First-principles data

Crystal  Case  Functional  Remark  Result
LaScO3 in its perovskite form  (110) film, biaxial ε∥ = +2%, SG Pnma, pc axes a ≤ b  PBEsol on r2SCAN+rVV10 geometries  not checked against measurements  average BEC of La along a 4.30 e; average Born effective charge of La along the b axis 4.30 e; average c-axis Born charge of lanthanum 3.95 e; average BEC of Sc along a 4.09 e; average Born effective charge of Sc along the b axis 4.09 e; average c-axis Born charge of scandium 3.99 e
LaLuO3 in its perovskite form  relaxed to zero stress, Pnma symmetry, referred to the pseudocubic cell with a ≤ b ≤ c  PBEsol on r2SCAN+rVV10 geometries  not checked against measurements  average BEC of La along a 3.81 e; average Born effective charge of La along the b axis 4.30 e; average c-axis Born charge of lanthanum 4.30 e; average BEC of Lu along a 3.79 e; average Born effective charge of Lu along the b axis 3.84 e; average c-axis Born charge of lutetium 3.84 e
LaInO3 in its perovskite form  relaxed to zero stress, Pnma symmetry, referred to the pseudocubic cell with a ≤ b ≤ c  PBEsol on r2SCAN+rVV10 geometries  not checked against measurements  average BEC of La along a 3.88 e; average Born effective charge of La along the b axis 4.32 e; average c-axis Born charge of lanthanum 4.32 e; average BEC of In along a 3.37 e; average Born effective charge of In along the b axis 3.37 e; average c-axis Born charge of indium 3.37 e
perovskite SrHfO3 with 2 substitutional La_Sr and 1 V_Sr in 8 formula units  min-energy config. found, stress = 0, SG Pm, axes apc ≤ bpc ≤ cpc  PBEsol on r2SCAN+rVV10 geometries  not checked against measurements  average BEC of La along a 4.22 e; average Born effective charge of La along the b axis 3.94 e; average c-axis Born charge of lanthanum 3.79 e; average BEC of Sr along a 2.44 e; average Born effective charge of Sr along the b axis 2.50 e; average c-axis Born charge of strontium 2.64 e